Computed values

Si(110) slab with H atoms on the remaining surface sites, band of the antisymmetric deformation of CH3 bonded to Si (mixed with the antisymmetric deformation of CH3 bonded to Ga; 2 modes per cell) at the reacting site after the step Ga(CH3)3(g) → Ga(CH3)2* + CH3* (at two bonded surface atoms (bare Si and bare Si)), computational cell 1.3 nm² in area; r2SCAN+rVV10 (remark: not checked against measurements; the product may have lower forms); infrared intensity (per cell, field normal to the surface): 2.0 km/mol
amorphous SiO2 with 4.1 OH per nm², band of the Si-O stretch of OH bonded to Si (mixed with the bend of OH bonded to Si; motion of the slab's own bonds; the higher in wavenumber of 2 such; one mode per cell) at the reacting site before the step O-H* + SiMe3(NMe2) → O-SiMe2(NMe2)* + CH4, 1.5 nm² cell; DFT-PBEsol (remark: not checked against measurements; one small patch, and a learned potential made the glass); infrared intensity (per cell, field normal to the surface): 0.0 km/mol
pristine W(110), band of the symmetric W-O stretch of O bonded to Mo and two W (mixed with the Mo-O stretch of O bonded to Mo and two W; one mode per cell) at the reacting site after the step MoO2Cl2 → MoO2Cl* + Cl*, computational cell 1.1 nm² in area; DFT-PBEsol (remark: not checked against measurements; the product may have lower forms); infrared intensity (per cell, field normal to the surface): 1.1 km/mol
OH-terminated amorphous Al2O3 (7.2 OH nm⁻²), band of the O-H stretch of weakly hydrogen-bonded OH bonded to Al (one mode per cell) at the reacting site after the step O-H* + HfCl4 → O-HfCl3* + HCl, computational cell 1.1 nm² in area; r2SCAN+rVV10 (remark: not checked against measurements; one small patch, and a learned potential made the glass; other bonds also changed, which the equation doesn't show; the product may have lower forms); infrared intensity (per cell, field normal to the surface): 0.1 km/mol